Simulation summary

DFT (PBEsol) run on Ba3HfZr2O9 (space group Cmmm), -3% biaxial strain in the (001) plane finished: computed minimum direct band gap = 3.332 eV